Calculated properties

## Al6 Ta1 W1 [No. 123]
PET-MAD-S 1.6 (machine-learned potential) results
G_Hill: 89.80 GPa
Hill-averaged Young's modulus: 221.1 GPa
single-crystal elastic constant C11: 220.7 GPa
single-crystal elastic constant C12: 133.9 GPa
single-crystal elastic constant C13: 52.68 GPa
single-crystal elastic constant C33: 313.5 GPa

## HfPtS4 [P2/m]
LDA results
harmonic average of the effective mass of holes over crystal directions: 0.562 mₑ

## AlBNP [Pmm2]
PBEsol results
N(E) within ~0.2 eV of EF: 0.168 states/eV per atom
average electron speed at the Fermi level: 8.371 10⁵ m/s

## Co1 Cu1 [No. 164]
revPBE results
N(E) within ~0.2 eV of EF: 0.528 states/eV per atom
average electron speed at the Fermi level: 4.934 10⁵ m/s
spin polarization near the Fermi level: -40.07 %
maximum local spin moment: 1.705 μ_B

## I2 Nb1 S1, 2D form
AM05 results
conduction band minimum below the vacuum level: 4.48 eV

## B2 Ba1 Cu1 O5 [No. 5], (001) plane strained biaxially by +3%
PBE results
total magnetic moment per atom: 0.11 μB/atom

## Mo1 Nb1 O8 W2 [No. 65]
PBE results
ρ_calc: 8.240 g/cm^3
average nearest-neighbor distance: 2.001 Å
lattice parameter along the a axis: 7.009 Å
unit cell dimension b: 7.064 Å
unit cell dimension c: 5.573 Å
avg. NN distance at the Mo site (6 neighbors): 2.074 Å

## O4 Sn1 Zn2 [No. 55]
HSE06@PBE results
calculated lowest direct bandgap: 3.069 eV

## Ag2 Cu7 Ni1 Pt2 [No. 25], (001) plane strained biaxially by -1%
SevenNet-l3i5 (machine-learned potential) results
average volume per atom: 13.4 Å³/atom

## LiFeI4, sheet
MS2 results
maximum local spin moment: 2.929 μ_B

## Au1 Se2 Tl1 [No. 119], (001) plane strained biaxially by -0.5%
r2SCAN results
average volume per atom: 25.8 Å³/atom

## AlW2Mo3 [Pm], +2% biaxial strain in the (100) plane, other dimensions held
LDA results
calculated Eg: 0.00 eV

## Ge1 O6 Ti2 [No. 21]
MACE-MPA-0 (machine-learned potential) results
average volume per atom: 19.2 Å³/atom

## Al1 Cu2 Ga1 O4 [No. 12]
SevenNet-0+D3(BJ) (machine-learned potential) results
wavenumber of the lowest-lying optical phonon at the Brillouin zone centre (negative if imaginary): 83.12 cm-1

## Rb3VO3 [P21/c]
PBE+U results
average volume per atom: 21.7 Å³/atom

## Y2PTe2S [P-3m1]
RPBE results
N(E) within ~0.2 eV of EF: 1.025 states/eV per atom